[HSE06] Ta2Mo2CN (10-10) [P-3m1], 13.4 Å thick layer (remark: doubtful: it includes the strain energy of another functional's geometry): surface energy per unit area = 3.21 J/m²
[r²SCAN-L] C15 NbCo2 [Fd-3m], Bi replacing Co, substitution level 1/16 (remark: doubtful: it includes the strain energy of another functional's geometry): energy of substitution = 2.10 eV
[r²SCAN+D3(BJ)] ordered HfPtS1.5Se2.5 [Cm], isolated sheet, 1 ML: enthalpy of formation = -0.89 eV per atom
[LDA] MnAu6Ag2 (001) [C2/m], 16.4 Å thick layer: E_vac − E_F = 4.50 eV